First-principles data

Pd-Sn compound PdSn2 (Fm-3m) by LDA (remark: doubtful) -> density of states within about 0.4 eV of the Fermi energy 0.395 states/eV per atom
Pd-Hg compound Pd3Hg4 (Immm) by r2SCAN -> density of states within about 0.4 eV of the Fermi energy 0.323 states/eV per atom
Nb-Ir-Sn compound Nb6IrSn (Pm-3), lead incorporated on the tin sublattice, sublattice concentration 1/4 by r2SCAN -> density of states within about 0.4 eV of the Fermi energy 0.994 states/eV per atom
hafnium zirconium silver nitride Hf2ZrAgN (P2/m), arsenic incorporated on the nitrogen sublattice, sublattice concentration 1/6 by HSE06 -> density of states within about 0.4 eV of the Fermi energy 0.383 states/eV per atom
Nb-Pt-Al compound NbPt12Al3 (P4/mmm) by r²SCAN+SOC -> density of states within about 0.4 eV of the Fermi energy 0.438 states/eV per atom
tantalum ruthenium boride Ta7Ru6B8 (P6/m) by PBEsol -> density of states within about 0.4 eV of the Fermi energy 0.390 states/eV per atom
V-Cr-W compound V3Cr3W2 (C2) by TM -> density of states within about 0.4 eV of the Fermi energy 0.749 states/eV per atom
Lu-Au compound LuAu4 (I4/m) by PBEsol -> density of states within about 0.4 eV of the Fermi energy 0.253 states/eV per atom